DFT results

Au4Hg3 in Immm, No. 71 was studied in vdW-DF3-opt1, where its DOS within ~0.2 eV of EF equals 0.307 states/eV per atom.

Within hybrid DFT (HSE06), SrAu2GeS4 in I222 is found to have a strong-absorption onset (α = 10 μm⁻¹) of 2.954 eV, a power reflection coefficient at 589 nm of 24.26 %, an index of refraction at 589 nm of 2.941, an extinction coefficient k at 589 nm of 0.021, an index of refraction at 193 nm of 2.358 and an extinction coefficient k at 193 nm of 1.734.